Calculated properties

| Crystal | Space group | Functional | Remark | Result |
|---|---|---|---|---|
| BiO(IO$_{3}$) | Pca2$_{1}$ | r2SCAN+rVV10 | - | elastic modulus c$_{44}$ 43.6 GPa; elastic modulus c$_{55}$ 35.3 GPa; elastic modulus c$_{66}$ 38.7 GPa |
| BaSrMg$_{2}$Sn$_{2}$ | P$\bar{3}$m1 | DFT (r2SCAN) | - | elastic modulus c$_{11}$ 87.2 GPa; elastic modulus c$_{12}$ 16.9 GPa; elastic modulus c$_{13}$ 25.0 GPa; elastic modulus c$_{33}$ 22.8 GPa; elastic modulus c$_{44}$ 29.8 GPa; elastic modulus c$_{14}$ 3.1 GPa |
| YbCu$_{4}$Ag | F$\bar{4}$3m | DFT (r2SCAN) | - | elastic modulus c$_{11}$ 164 GPa; elastic modulus c$_{12}$ 83.2 GPa; elastic modulus c$_{44}$ 39.8 GPa |
| C$_{14}$H$_{14}$MnN$_{2}$O$_{5}$S$_{2}$ | C2/c | r2SCAN+rVV10 | - | elastic modulus c$_{11}$ 38.5 GPa; elastic modulus c$_{12}$ 9.5 GPa; elastic modulus c$_{13}$ 17.1 GPa; elastic modulus c$_{22}$ 33.5 GPa; elastic modulus c$_{23}$ 12.5 GPa; elastic modulus c$_{33}$ 22.3 GPa |
| Cu2FeSbO6 | P1 | r2SCAN+U | - | elastic modulus c$_{44}$ 64.1 GPa; elastic modulus c$_{55}$ 76.9 GPa; elastic modulus c$_{66}$ 65.4 GPa; elastic modulus c$_{14}$ -17.2 GPa; elastic modulus c$_{15}$ 4.5 GPa; elastic modulus c$_{16}$ 7.8 GPa |
| ScIrSn$_{2}$ | Cmcm | DFT (r2SCAN) | - | elastic modulus c$_{44}$ 38.3 GPa; elastic modulus c$_{55}$ 62.6 GPa; elastic modulus c$_{66}$ 40.2 GPa |
| Sr$_{8}$MgPt$_{2}$ | C2/m | DFT (r2SCAN) | elastically unstable | elastic modulus c$_{44}$ 6.9 GPa; elastic modulus c$_{55}$ 14.6 GPa; elastic modulus c$_{66}$ -3.3 GPa; elastic modulus c$_{15}$ -1.3 GPa; elastic modulus c$_{25}$ -5.1 GPa; elastic modulus c$_{35}$ 1.4 GPa |
| Ba$_{3}$Sr(C$_{2}$O$_{4}$)$_{4}$ | P1 | DFT (r2SCAN) | - | elastic modulus c$_{44}$ 6.9 GPa; elastic modulus c$_{55}$ 17.5 GPa; elastic modulus c$_{66}$ 24.8 GPa; elastic modulus c$_{14}$ -7.2 GPa; elastic modulus c$_{15}$ -4.1 GPa; elastic modulus c$_{16}$ -2.5 GPa |
| Ru$_{5}$RhGa$_{6}$ | Immm | DFT (r2SCAN) | - | elastic modulus c$_{11}$ 365 GPa; elastic modulus c$_{12}$ 171 GPa; elastic modulus c$_{13}$ 134 GPa; elastic modulus c$_{22}$ 329 GPa; elastic modulus c$_{23}$ 173 GPa; elastic modulus c$_{33}$ 364 GPa |
| Ca$_{4}$PI$_{5}$ | C2/m | r2SCAN+rVV10 | - | elastic modulus c$_{11}$ 53.7 GPa; elastic modulus c$_{12}$ 9.1 GPa; elastic modulus c$_{13}$ 8.5 GPa; elastic modulus c$_{22}$ 52.5 GPa; elastic modulus c$_{23}$ 15.7 GPa; elastic modulus c$_{33}$ 42.3 GPa |
| CoIr$_{2}$ | Cm | DFT (r2SCAN) | - | elastic modulus c$_{44}$ 159 GPa; elastic modulus c$_{55}$ 159 GPa; elastic modulus c$_{66}$ 137 GPa; elastic modulus c$_{15}$ -31.6 GPa; elastic modulus c$_{25}$ 7.7 GPa; elastic modulus c$_{35}$ 19.0 GPa |
| Ca$_{4}$CrN$_{4}$ | P$\bar{1}$ | DFT (r2SCAN) | - | elastic modulus c$_{45}$ -15.0 GPa; elastic modulus c$_{46}$ 3.0 GPa; elastic modulus c$_{56}$ 1.7 GPa |